formula, symmetry, case, theory, result
tetragonal iron disilicide, "P4/mmm, no. 123", -, PBEsol+DMFT, maximum long-time d-shell magnetic moment in the paramagnetic phase 0.195 Bohr magnetons; largest instantaneous d-shell moment m_inst 1.573 Bohr magnetons
(100)-oriented monoclinic PdAu2Zn6 surface, "C2/m, no. 12", t_film = 16.7 Å, optPBE-vdW, DOS within ~0.2 eV of E_F 0.309 states/eV per atom